Computed values

Within binary-encounter-Bethe (BEB) theory on Hartree-Fock orbitals with an ωB97M-V threshold, gaseous SiMeI (name: iodo(methyl)silicon) (remark: not checked against measurements) is found to have a total electron-impact ionization cross section at 70 eV of 11.8 Å², a total electron-impact ionization cross section at 100 eV of 10.9 Å², a total electron-impact ionization cross section at 200 eV of 7.95 Å², a total electron-impact ionization cross section at 500 eV of 4.38 Å² and a total electron-impact ionization cross section at 1000 eV of 2.59 Å².
OH_ad on the mixed Co–Si termination of CoSi(100) already covered by Si adatoms at an areal density of 15.4 nm⁻² (cell cross-section 1.17 nm^2) was studied in rev-vdW-DF2 (remark: the surface itself rearranges), where its net Bader charge on the adsorbate equals -0.81 e, its work function change on adsorption equals -0.14 eV and its highest harmonic wavenumber of the adsorbate equals 3696 cm-1.